First-principles data

Within rev-vdW-DF2, the reaction Co(CH2CHCH2)* + H* → Co* + CH3CHCH2* on Al/Co-terminated CoAl(110) (remark: the program warned about an electronic state) is found to have a Co-C bond length in the transition state (breaking bond) of 2.07 Å, a C···H distance in the TS geometry (bond making) of 1.55 Å, a magnitude of the TS imaginary frequency with the slab atoms held fixed of 925 1/cm, a net charge on the adsorbate at the saddle point (Bader partitioning) of -0.70 e and a ZPE difference between transition state and initial state of -0.07 eV.
Within rev-vdW-DF2, the reaction CoCp(CO)* → Co(Cp)* + CO* on Si-terminated CoSi2(111) is found to have a Co-C bond length in the transition state (breaking bond) of 2.74 Å, a magnitude of the TS imaginary frequency with the slab atoms held fixed of 52 1/cm, a net charge on the adsorbate at the saddle point (Bader partitioning) of -0.43 e and a ZPE difference between transition state and initial state of -0.02 eV.